DFT results

| Crystal | System | Functional | Remark | Initial-state Zn 2p BE with the defect minus that without it, for one atom 1.7 Å from the defect center [eV] | Initial-state Zn 2p BE with the defect minus that without it, for one atom 1.8 Å from the defect center [eV] | Initial-state In 3d BE with the defect minus that without it, for one atom 2.2 Å from the defect center [eV] | Initial-state In 3d BE with the defect minus that without it, for one atom 2.3 Å from the defect center [eV] | Initial-state O 1s BE with the defect minus that without it, for one atom 2.4 Å from the defect center [eV] | Initial-state O 1s BE with the defect minus that without it, for one atom 2.8 Å from the defect center [eV] |
|---|---|---|---|---|---|---|---|---|---|
| a-Al2O3/a-InGaZn4O7 stack | O vacancy (charge 0; 1.4 Å into the amorphous InGaZn4O7 from the interface; nearest its centre are Zn at 1.7 Å, Zn at 1.8 Å and In at 2.2 Å) in a stack | PBEsol on HSE06 geometries | atoms' shifts narrowly missed their lab check; one small model of the interface | 0.64 | 0.47 | 0.21 | 0.26 | 0.24 | 0.02 |